Computed values

## adsorbate-free Mo(110), surface Mo atom (bonded to H and 10 Mo; level with the adsorbate-free surface's top heavy atom; one of 3 alike) beside reacted HBr (split into Br (on Mo) and H (on Mo)), surface concentration Γ = 0.89 nm⁻²
r2SCAN+rVV10 results
remark: other products may be lower
bond length Mo-H: 2.04 Å
shortest bond length Mo-Mo: 2.67 Å
longest bond length Mo-Mo: 3.15 Å

## melt-quenched amorphous InGaZnO₄ (quench rate 270 K/ps), O atom (bonded to 1 Ga and 3 Zn; 2.65 Å from the defect) at an O vacancy (charge +2; the missing O was bonded to 1 In, 1 Ga and 2 Zn; nearest metals In at 2.4 Å, Zn at 2.4 Å, Ga at 2.6 Å, Zn at 3.0 Å and Zn at 3.2 Å)
HSE06 on r2SCAN geometries results
remark: such values missed their lab check; a learned potential made the glass
quadrupole coupling C_Q of ¹⁷O: 2.15 MHz

## thermal Ru ALD recipe on Ru(0001) with Ru(trimethylenemethane)(p-cymene) dosed first and (CH₃)₂NNH₂ second, doses: 10 Pa for 2 s then 100 Pa for 10 s, with 5 s purges, cymene: p-cymene, tmm: trimethylenemethane
a mean-field microkinetic model on optB88-vdW//rev-vdW-DF2 (worse than guessing on published processes) results
remark: this model missed its lab check; the model has no sink for the precursor's carbon, so any that stays limits growth; no growth of Ru, with solid C favoured; that may be false, as this functional puts deposition too far uphill; not yet steady
net Ru growth per cycle (300 °C): 0.021 atoms/nm²

## reaction of surface-bound Mo(NH)Cl₃ with one hydrogen adatom that leaves Mo(NH)Cl₂ and HCl adsorbed on the Mo/N-terminated (001) face of beta-phase Mo₂N
harmonic transition-state theory on rev-vdW-DF2 results
remark: this method missed its lab check on barriers; the program warned about an electronic state; the saddle is mainly another motion than the bond's breaking
log10 of the forward rate constant in s⁻¹ (200 °C, per site at unit coverages): -14.8
log10 of the forward rate constant in s⁻¹ (300 °C, per site at unit coverages): -9.7
log10 of the forward rate constant in s⁻¹ (400 °C, per site at unit coverages): -6.0
log10 of the backward rate constant in s⁻¹ (300 °C, per site at unit coverages): 7.7

## Cu (Fm3̄m, no. 225), Be replacing Cu at the coherent twin interface with (111) twin plane
r2SCAN results
remark: this method missed its lab check
change in the fault energy per 1% of sites (estimated for a dilute random solution): -1.5 mJ/m²

## 4H-SiC, native C interstitial neighboring substitutional P on the Si site, 4H polytype, charge -1, on the Si site with 4 C at 1.89 to 1.90 Å, atom: C with 1 C at 1.46 Å, 1 P at 1.62 Å and 2 Si at 1.93 to 2.08 Å, part of the defect
HSE06 ΔSCF on r2SCAN geometries results
remark: such values missed their lab check
core-level C 1s binding-energy shift (relative to the mean over C's sites in the perfect crystal): -1.63 eV

## gas-phase protolysis ScCp3 + HCOOH → Sc(HCOO)Cp2 + CpH
transition-state theory with Eckart tunneling on ωB97M-V//ωB97X-D3(BJ) results
remark: this method missed its lab check on rates; overstated, as the saddle lies below the reactants
log10 of the rate constant in cm³ molecule⁻¹ s⁻¹ (100 °C, high-pressure limit): -9.5
log10 of the rate constant in cm³ molecule⁻¹ s⁻¹ (200 °C, high-pressure limit): -9.6
log10 of the rate constant in cm³ molecule⁻¹ s⁻¹ (300 °C, high-pressure limit): -10.1
log10 of the rate constant in cm³ molecule⁻¹ s⁻¹ (400 °C, high-pressure limit): -10.6

## α-cristobalite SiO2(101) with 4.9 single silanols per nm², band of the bend of OH bonded to Si (mixed with the Si-O stretch of OH bonded to Si; the lower in wavenumber of 2 such; one mode per cell) at the reacting site before the step O-H* + HfCl4 → O-HfCl3* + HCl, 1.6 nm² cell
r2SCAN+rVV10 results
remark: not checked against measurements
infrared intensity (per cell, field normal to the surface): 3.5 km/mol

## dissociative electron attachment to gas-phase RuH₂(CO)₃ producing RuH₂(CO)₂⁻ and CO
ωB97M-V//ωB97X-D3(BJ) results
remark: not checked against measurements
thermochemical threshold energy at 0 K: 0.07 eV

## attack of aqueous F⁻, accompanied by NH₄⁺, on SiO₂ (modeled by the SiF₃-OSi(OH)₃ cluster) with rupture of the Si–O bond, microsolvated by 3 additional H2O, c(preassociated etchant) = 1 mol/L, associative path
ωB97M-V/SMD//B3LYP-D4 results
remark: this method missed its lab check
Gibbs energy of the fourth intermediate relative to the separated reactants (adduct, 25 °C): -11.9 kJ/mol
Gibbs energy of the fifth transition state relative to the separated reactants (Si-O breaks, 25 °C): -10.9 kJ/mol
Gibbs energy of the product complex relative to the separated reactants (25 °C): -32.9 kJ/mol

## Si (Fd3̄m, no. 227), ordered alloy formed by replacing 1 out of every 16 Si atoms with Sb, electrically neutral F4̄3m cell of Si₁₅Sb, shear loading along [112̄] on (111), fully relaxed apart from the imposed shear
r2SCAN results
volume change (at 21% shear strain): -1.3 %
volume change (at 24.5% shear strain): -1.9 %
volume change (at 28% shear strain): -2.5 %
volume change (at 31.5% shear strain): -3.3 %
volume change (at 35% shear strain): -4.1 %
volume change (at 38.5% shear strain): -5.0 %

## Si-terminated Mo₃Si(110) with subsurface interstitial C, 1.5 C atoms/nm², lowest-energy site 2.15–4.3 Å below the surface
rev-vdW-DF2 results
vibrational frequency of C in the fixed host (lowest of three modes): 328 cm⁻¹
vibrational frequency of C in the fixed host (middle of three modes): 404 cm⁻¹
vibrational frequency of C in the fixed host (highest of three modes): 951 cm⁻¹